Computed values

r²SCAN run on Si (Fd-3m) doped with 0.781 at.% substitutional B (3.9×10²⁰ cm⁻³), neutral dopants in a periodic supercell, undoped r2SCAN lattice parameters, without SOC (remark: not checked against measurements) finished: VBM position above EF = 0.164 eV, EC − EF = 0.932 eV
r²SCAN run on GaN in the P63mc structure containing 6.1×10²⁰ zinc impurities per cubic centimeter on 1.39% of the gallium lattice positions, neutral dopants in a periodic supercell, undoped r2SCAN lattice parameters, without SOC (remark: not checked against measurements) finished: Fermi level position below the VBM in a rigid-band model of the undoped host with the same number of holes = 0.103 eV, DOS(EF) of the pristine host under equivalent rigid-band hole doping = 9.5e+21 per eV per cm³
LAK on r2SCAN geometries run on bulk SiGe (F-43m) in which 1.56% of the silicon sites are occupied by indium (impurity density 3.7×10²⁰ cm⁻³), chemically ordered alloy, periodic neutral impurities, r2SCAN lattice of the undoped host, spin-orbit coupling neglected (remark: not checked against measurements) finished: Fermi level position below the VBM in a rigid-band model of the undoped host with the same number of holes = 0.187 eV, DOS(EF) of the pristine host under equivalent rigid-band hole doping = 3.1e+21 per eV per cm³
TASK on r2SCAN+rVV10 geometries run on 2H-MoSe2 (P63/mmc) with V on 12.5% of the Mo sites (2.0×10²¹ cm⁻³), bulk layered crystal, periodic array of neutral dopants, at the undoped r2SCAN+rVV10 lattice, no spin-orbit coupling (remark: not checked against measurements) finished: Fermi level position below the VBM in a rigid-band model of the undoped host with the same number of holes = 0.478 eV, DOS(EF) of the pristine host under equivalent rigid-band hole doping = 1.4e+22 per eV per cm³
HSE06 on r2SCAN+rVV10 geometries run on As-substituted 2H-WS2 (P63/mmc, 2.08% of S replaced, N_As = 7.7×10²⁰ cm⁻³), layered bulk, periodic dopants (q = 0), undoped r2SCAN+rVV10 cell, w/o SOC (remark: not checked against measurements) finished: Fermi level position below the VBM in a rigid-band model of the undoped host with the same number of holes = 0.454 eV, DOS(EF) of the pristine host under equivalent rigid-band hole doping = 2.9e+21 per eV per cm³
r²SCAN run on crystalline Si3Ge (P-4m2) with 2.5×10²⁰ cm⁻³ of B impurities at 2.08% Ge-site occupancy, chemically ordered alloy, periodic neutral impurities, r2SCAN lattice of the undoped host, spin-orbit coupling neglected (remark: not checked against measurements) finished: EV − EF (undoped host with the same number of holes in jellium) = 0.147 eV
r²SCAN run on Si (Fd-3m) doped with 0.781 at.% substitutional Ga (3.9×10²⁰ cm⁻³), neutral dopants in a periodic supercell, undoped r2SCAN lattice parameters, without SOC (remark: not checked against measurements) finished: VBM position above EF = 0.161 eV, EC − EF = 0.885 eV
HSE06 on r2SCAN+rVV10 geometries run on 2H-MoS2 (P63/mmc) with P on 6.25% of the S sites (2.3×10²¹ cm⁻³), bulk layered crystal, periodic array of neutral dopants, at the undoped r2SCAN+rVV10 lattice, no spin-orbit coupling (remark: not checked against measurements) finished: Fermi level position below the VBM in a rigid-band model of the undoped host with the same number of holes = 0.717 eV, DOS(EF) of the pristine host under equivalent rigid-band hole doping = 9.9e+21 per eV per cm³
r²SCAN run on bulk SiGe (F-43m) in which 3.7% of the germanium sites are occupied by indium (impurity density 8.7×10²⁰ cm⁻³), chemically ordered alloy, periodic neutral impurities, r2SCAN lattice of the undoped host, spin-orbit coupling neglected (remark: not checked against measurements) finished: Fermi level position below the VBM in a rigid-band model of the undoped host with the same number of holes = 0.328 eV, DOS(EF) of the pristine host under equivalent rigid-band hole doping = 4.3e+21 per eV per cm³
r2SCAN on r2SCAN+rVV10 geometries run on 2H-WSe2 (P63/mmc) with Nb on 4.17% of the W sites (6.7×10²⁰ cm⁻³), bulk layered crystal, periodic array of neutral dopants, at the undoped r2SCAN+rVV10 lattice, no spin-orbit coupling (remark: not checked against measurements) finished: Fermi level position below the VBM in a rigid-band model of the undoped host with the same number of holes = 0.294 eV, DOS(EF) of the pristine host under equivalent rigid-band hole doping = 5.3e+21 per eV per cm³
LAK on r2SCAN+rVV10 geometries run on As-doped 2H-WS2 (P63/mmc, 6.25% of S sites substituted, 2.3×10²¹ cm⁻³), layered bulk, periodic dopants (q = 0), undoped r2SCAN+rVV10 cell, w/o SOC (remark: not checked against measurements) finished: EV − EF (undoped host with the same number of holes in jellium) = 0.765 eV
TASK on r2SCAN geometries run on bulk InP (F-43m) in which 1.56% of the indium sites are occupied by magnesium (impurity density 3.1×10²⁰ cm⁻³), periodic dopant array, charge state q = 0, cell fixed to the undoped r2SCAN+rVV10 lattice, no SOC (remark: not checked against measurements) finished: VBM position above EF = 0.113 eV, EC − EF = 1.944 eV
r²SCAN run on InP (F-43m) with Ge on 3.12% of the P sites (6.1×10²⁰ cm⁻³), periodic array of neutral dopants, at the undoped r2SCAN+rVV10 lattice, no spin-orbit coupling (remark: not checked against measurements) finished: VBM position above EF = 0.148 eV, EC − EF = 1.125 eV
LAK on r2SCAN geometries run on crystalline GaAs (F-43m) containing 6.25 Be_Ga impurities per hundred Ga sites (1.4×10²¹ cm⁻³), neutral dopants in a periodic supercell, undoped r2SCAN lattice parameters, without SOC (remark: not checked against measurements) finished: EV − EF (undoped host with the same number of holes in jellium) = 0.340 eV
HSE06 on r2SCAN geometries run on bulk InP (F-43m) in which 3.12% of the indium sites are occupied by beryllium (impurity density 6.1×10²⁰ cm⁻³), periodic dopant array, charge state q = 0, cell fixed to the undoped r2SCAN+rVV10 lattice, no SOC (remark: not checked against measurements) finished: EV − EF (undoped host with the same number of holes in jellium) = 0.185 eV
r2SCAN on r2SCAN+rVV10 geometries run on Nb-substituted 2H-MoS2 (P63/mmc, 2% of Mo replaced, N_Nb = 3.7×10²⁰ cm⁻³), layered bulk, periodic dopants (q = 0), undoped r2SCAN+rVV10 cell, w/o SOC (remark: not checked against measurements) finished: EV − EF (undoped host with the same number of holes in jellium) = 0.240 eV
LAK on r2SCAN geometries run on GaN (P63mc) with Zn on 2.08% of the Ga sites (9.2×10²⁰ cm⁻³), periodic array of neutral dopants, at the undoped r2SCAN lattice, no spin-orbit coupling (remark: not checked against measurements) finished: Fermi level position below the VBM in a rigid-band model of the undoped host with the same number of holes = 0.133 eV, DOS(EF) of the pristine host under equivalent rigid-band hole doping = 1.1e+22 per eV per cm³
HSE06 on r2SCAN+rVV10 geometries run on Ta-substituted 2H-WS2 (P63/mmc, 4.17% of W replaced, N_Ta = 7.7×10²⁰ cm⁻³), layered bulk, periodic dopants (q = 0), undoped r2SCAN+rVV10 cell, w/o SOC (remark: not checked against measurements) finished: Fermi level position below the VBM in a rigid-band model of the undoped host with the same number of holes = 0.454 eV, DOS(EF) of the pristine host under equivalent rigid-band hole doping = 2.9e+21 per eV per cm³
TASK on r2SCAN geometries run on crystalline Si3Ge (P-4m2) with 7.5×10²⁰ cm⁻³ of Al impurities at 6.25% Ge-site occupancy, chemically ordered alloy, periodic neutral impurities, r2SCAN lattice of the undoped host, spin-orbit coupling neglected (remark: not checked against measurements) finished: Fermi level position below the VBM in a rigid-band model of the undoped host with the same number of holes = 0.318 eV, DOS(EF) of the pristine host under equivalent rigid-band hole doping = 4e+21 per eV per cm³
r²SCAN run on Be-doped GaN (P63mc, 2.78% of Ga sites substituted, 1.2×10²¹ cm⁻³), neutral dopants in a periodic supercell, undoped r2SCAN lattice parameters, without SOC (remark: not checked against measurements) finished: EV − EF (undoped host with the same number of holes in jellium) = 0.159 eV
TASK on r2SCAN geometries run on bulk InP (F-43m) in which 3.12% of the indium sites are occupied by magnesium (impurity density 6.1×10²⁰ cm⁻³), periodic dopant array, charge state q = 0, cell fixed to the undoped r2SCAN+rVV10 lattice, no SOC (remark: not checked against measurements) finished: Fermi level position below the VBM in a rigid-band model of the undoped host with the same number of holes = 0.183 eV, DOS(EF) of the pristine host under equivalent rigid-band hole doping = 5.1e+21 per eV per cm³
r2SCAN on r2SCAN+rVV10 geometries run on P-substituted 2H-MoS2 (P63/mmc, 1% of S replaced, N_P = 3.7×10²⁰ cm⁻³), layered bulk, periodic dopants (q = 0), undoped r2SCAN+rVV10 cell, w/o SOC (remark: not checked against measurements) finished: EV − EF (undoped host with the same number of holes in jellium) = 0.240 eV
HSE06 on r2SCAN geometries run on InP (F-43m) with Be on 3.7% of the In sites (7.3×10²⁰ cm⁻³), periodic array of neutral dopants, at the undoped r2SCAN+rVV10 lattice, no spin-orbit coupling (remark: not checked against measurements) finished: Fermi level position below the VBM in a rigid-band model of the undoped host with the same number of holes = 0.204 eV, DOS(EF) of the pristine host under equivalent rigid-band hole doping = 5.5e+21 per eV per cm³
LAK on r2SCAN geometries run on Ge (Fd-3m) with Tl on 1.56% of the Ge sites (6.8×10²⁰ cm⁻³), periodic array of neutral dopants, at the undoped r2SCAN lattice, no spin-orbit coupling, conduction band edge taken at L (remark: not checked against measurements) finished: Fermi level position below the VBM in a rigid-band model of the undoped host with the same number of holes = 0.322 eV, DOS(EF) of the pristine host under equivalent rigid-band hole doping = 3.5e+21 per eV per cm³